Calculated properties

PBE predicts that the (0001) surface plane of C40 NbSi2 (t_film = 8.8 Å) has a vacuum work function of 4.08 eV. Experiment gives NbSi2 (P6222) a work function of 4.19 eV (298 K).